DFT results

* NaAuO2 (Cmcm): r²SCAN volumetric mass density 7.86 g/cm3, formation energy ΔEcp relative to the most competing phases 11 meV/atom, cohesive energy Ec 3.42 eV atom⁻¹
* sulvanite Cu₃S₄V: r2SCAN+rVV10 volumetric mass density 4.04 g/cm3, formation energy ΔEcp relative to the most competing phases -98 meV/atom, cohesive energy Ec 4.40 eV atom⁻¹ [observed: density 3.86 g/cm³ (sulvanite)]
* monoclinic MgO₃Pt (P2₁/c): r²SCAN volumetric mass density 8.62 g/cm3, formation energy ΔEcp relative to the most competing phases 48 meV/atom, cohesive energy Ec 4.73 eV atom⁻¹
* tetragonal PdPt₃Se₄ (P4₂/m): r²SCAN volumetric mass density 10.55 g/cm3, formation energy ΔEcp relative to the most competing phases 15 meV/atom, cohesive energy Ec 4.29 eV atom⁻¹
* monoclinic Nb₂PdTe₆ (C2/m): r²SCAN volumetric mass density 7.07 g/cm3, formation energy ΔEcp relative to the most competing phases 40 meV/atom, cohesive energy Ec 3.84 eV atom⁻¹, DOS at EF 0.40 per eV per atom
* rhombohedral AlNdO₃: r²SCAN volumetric mass density 6.87 g/cm3, formation energy ΔEcp relative to the most competing phases -74 meV/atom [observed: density 6.89 g/cm³ (perovskite, from unit-cell volume)]
* tetragonal Rb₂Te₅Ti (I4/mcm): r2SCAN+rVV10 volumetric mass density 4.85 g/cm3, formation energy ΔEcp relative to the most competing phases 63 meV/atom, cohesive energy Ec 3.19 eV atom⁻¹
* Co2BeB2 (Cmmm): r²SCAN volumetric mass density 6.33 g/cm3, formation energy ΔEcp relative to the most competing phases 73 meV/atom, cohesive energy Ec 5.32 eV atom⁻¹, DOS at EF 0.26 per eV per atom
* rhombohedral Ga₃KP₄Zn (R3m): r²SCAN volumetric mass density 3.78 g/cm3, formation energy ΔEcp relative to the most competing phases 41 meV/atom, cohesive energy Ec 3.22 eV atom⁻¹
* Cs2CdSnTe4 (I-42m): r2SCAN+rVV10 volumetric mass density 5.39 g/cm3, formation energy ΔEcp relative to the most competing phases -26 meV/atom, cohesive energy Ec 2.87 eV atom⁻¹
* cubic IrSbSc (F4̄3m): r²SCAN volumetric mass density 9.49 g/cm3, formation energy ΔEcp relative to the most competing phases -81 meV/atom, cohesive energy Ec 5.54 eV atom⁻¹, DOS at EF 0.82 per eV per atom
* tetragonal Co₅Ga₈ (P4/mmm): r²SCAN volumetric mass density 7.88 g/cm3, formation energy ΔEcp relative to the most competing phases -2 meV/atom, cohesive energy Ec 3.77 eV atom⁻¹, DOS at EF 0.39 per eV per atom
* monoclinic GeS₃Si (P2₁/c): r2SCAN+rVV10 volumetric mass density 2.83 g/cm3, formation energy ΔEcp relative to the most competing phases 26 meV/atom, cohesive energy Ec 4.15 eV atom⁻¹
* TiSb2S5 (C2/m): r2SCAN+D4 volumetric mass density 3.82 g/cm3, formation energy ΔEcp relative to the most competing phases 77 meV/atom, DOS at EF 0.07 per eV per atom
* orthorhombic MoTa (Cmmm): r²SCAN volumetric mass density 13.80 g/cm3, formation energy ΔEcp relative to the most competing phases -13 meV/atom, cohesive energy Ec 7.00 eV atom⁻¹, DOS at EF 0.54 per eV per atom
* gamma-GeSe (P63mc): r2SCAN+rVV10 volumetric mass density 5.31 g/cm3, formation energy ΔEcp relative to the most competing phases -17 meV/atom, cohesive energy Ec 3.62 eV atom⁻¹ [observed: GeSe (Pnma): cohesive energy 642 kJ/mol (heats of formation); GeSe (orthorhombic, Pnma): density 5.6 g/cm³ (298 K)]
* orthorhombic As₂BeSi (Pmc2₁): r²SCAN volumetric mass density 4.11 g/cm3, formation energy ΔEcp relative to the most competing phases 16 meV/atom, cohesive energy Ec 3.83 eV atom⁻¹
* CuBeAlO3 (P3m1): r²SCAN volumetric mass density 4.63 g/cm3, formation energy ΔEcp relative to the most competing phases 6 meV/atom, cohesive energy Ec 5.81 eV atom⁻¹
* FeRuSi4 (Cmce): r²SCAN volumetric mass density 5.70 g/cm3, formation energy ΔEcp relative to the most competing phases 12 meV/atom, cohesive energy Ec 5.35 eV atom⁻¹
* monoclinic HgSb₈Zn₃ (P2₁): r²SCAN volumetric mass density 5.89 g/cm3, formation energy ΔEcp relative to the most competing phases 25 meV/atom, cohesive energy Ec 2.15 eV atom⁻¹
* cubic N₁₂Sr₃W₅ (I4₁32): r²SCAN volumetric mass density 8.01 g/cm3, formation energy ΔEcp relative to the most competing phases 6 meV/atom, cohesive energy Ec 5.92 eV atom⁻¹
* orthorhombic CsCuHfTe₃ (Cmcm): r2SCAN+rVV10 volumetric mass density 6.63 g/cm3, formation energy ΔEcp relative to the most competing phases -19 meV/atom, cohesive energy Ec 4.10 eV atom⁻¹
* cubic BiCa₆N₂Sb (Fm3̄m): r2SCAN+rVV10 volumetric mass density 4.37 g/cm3, formation energy ΔEcp relative to the most competing phases 1 meV/atom, cohesive energy Ec 4.12 eV atom⁻¹
* orthorhombic AgAuPdSe₄Si (Iba2): rev-vdW-DF2 volumetric mass density 6.54 g/cm3, formation energy ΔEcp relative to the most competing phases 31 meV/atom